With EV93, we obtain for Cd3N2 in C2/m (using the Ca3N2 cell parameters) an electronic DOS in a window of about ±0.4 eV centered on the Fermi energy of 0.231 states/eV per atom.